amorphous InGaZnO₄ generated with a cooling rate of 3 K/ps, Ga atom (neighbours O at 1.83, 1.91, 1.91, 1.99 and 2.13 Å; H at 2.13 Å; nearest metal Ga at 2.89 Å; 2.13 Å from the defect) at interstitial H (charge 0; as H on metal; nearest metals In at 2.0 Å, Ga at 2.1 Å, Ga at 2.7 Å, Ga at 2.7 Å and In at 2.8 Å) by LAK on r2SCAN geometries (remark: a learned potential made the glass; the structure isn't a minimum in HSE06; the isotropic part lacks core polarization; this form is never the stable one in HSE06) -> ⁶⁹Ga isotropic hyperfine coupling constant -73.1 MHz, ⁶⁹Ga principal hyperfine coupling (smallest in magnitude) -68.3 MHz, principal ⁶⁹Ga hyperfine coupling constant of intermediate magnitude -75.3 MHz, largest-magnitude ⁶⁹Ga A-tensor principal component -75.7 MHz
a-GaZnO (Ga:Zn = 1:1), Ga atom (neighbours O at 1.85, 1.86 and 1.87 Å; H at 1.70 Å; nearest metal Ga at 3.06 Å; 1.7 Å from the defect) at an O vacancy holding one H (charge 0; as H on metal; the missing O was bonded to 2 Ga and 1 Zn; nearest metals Ga at 1.8 Å, Ga at 2.0 Å, Zn at 2.4 Å, Ga at 3.6 Å and Ga at 3.7 Å) by HSE06 on r2SCAN geometries (remark: not checked against measurements; a learned potential made the glass; this method's Ga and In couplings were 30 to 70% too small in two measured radicals; the isotropic part lacks core polarization; this form is never the stable one in HSE06) -> ⁶⁹Ga isotropic hyperfine coupling constant 371 MHz, ⁶⁹Ga principal hyperfine coupling (smallest in magnitude) 353 MHz, principal ⁶⁹Ga hyperfine coupling constant of intermediate magnitude 354 MHz, largest-magnitude ⁶⁹Ga A-tensor principal component 407 MHz